First-principles data

At the r2SCAN meta-GGA level, Ca3Au2In9 (Immm) shows a NN In–In separation of 2.87 Å, a shortest Au–In bond length of 2.90 Å, a shortest Ca–Au bond length of 3.25 Å and a shortest Ca–In bond length of 3.39 Å. According to r2SCAN+rVV10, C$_{14}$H$_{15}$NO$_5$ (P1, triclinic) has a shortest H–O bond length of 1.02 Å, a shortest H–N bond length of 1.03 Å, a shortest C–H bond length of 1.08 Å, a shortest C–O bond length of 1.21 Å and a NN C–C separation of 1.36 Å. At the r2SCAN meta-GGA level, Pd8Au2Te (C2/m) shows a shortest Pd–Te bond length of 2.73 Å, a NN Pd–Pd separation of 2.76 Å and a shortest Pd–Au bond length of 2.77 Å. At the r2SCAN+rVV10 level, Tl3Mn2SbSe6 (C2/m) shows a shortest Mn–Se bond length of 2.65 Å, a shortest Sb–Se bond length of 2.81 Å and a shortest Tl–Se bond length of 3.09 Å. According to r2SCAN meta-GGA, HfCuZn2 (F-43m) has a shortest Cu–Zn bond length of 2.69 Å, a shortest Hf–Cu bond length of 2.69 Å and a shortest Hf–Zn bond length of 2.69 Å. At the r2SCAN meta-GGA level, PdIr$_3$La$_2$As$_4$ (P$\bar{4}$m2, tetragonal) shows a shortest Ir–As bond length of 2.46 Å, a shortest Pd–As bond length of 2.57 Å and a shortest La–As bond length of 3.26 Å. According to r2SCAN+rVV10, Ba$_3$Na$_4$P$_4$ (Immm, orthorhombic) has a NN P–P separation of 2.27 Å, a shortest Na–P bond length of 2.88 Å and a shortest Ba–P bond length of 3.29 Å. According to r2SCAN meta-GGA, TiPd9Zn2 (P4/mmm) has a shortest Pd–Zn bond length of 2.71 Å, a NN Pd–Pd separation of 2.73 Å and a shortest Ti–Pd bond length of 2.73 Å. At the r2SCAN meta-GGA level, Tl4CdU3O12 (Im-3m) shows a shortest U–O bond length of 1.96 Å, a shortest Cd–O bond length of 2.36 Å and a shortest Tl–O bond length of 3.05 Å. According to r2SCAN meta-GGA, Pd$_2$P (Fm$\bar{3}$m, cubic) has a shortest Pd–P bond length of 2.46 Å. At the r2SCAN meta-GGA level, Ga$_6$FeY$_2$ (Fm$\bar{3}$m, cubic) shows a shortest Fe–Ga bond length of 2.43 Å and a shortest Y–Ga bond length of 3.07 Å. At the r2SCAN meta-GGA level, PbHgMgCa (F$\bar{4}$3m, cubic) shows a shortest Ca–Hg bond length of 3.21 Å, a shortest Ca–Pb bond length of 3.21 Å and a shortest Mg–Hg bond length of 3.21 Å.